Computed values

Within rev-vdW-DF2, a single Ru adatom on Si(111), with one CH3 on each top Si atom (non-reacted adsorption configuration) (remark: the same calculation in r2SCAN+rVV10 missed its lab check; may include a change of the surface itself; an atom lies within the surface) is found to have a single-atom adsorption strength relative to the gas-phase atom (higher = more strongly bound) of 5.13 eV.